Calculated properties

When HfZrSn2S8 (space group C2/m) is calculated with HSE06+D3(BJ), the excess enthalpy over a mechanical mixture of P2/m ZrSnS4 and P2/m HfSnS4 is 0.189 meV per atom.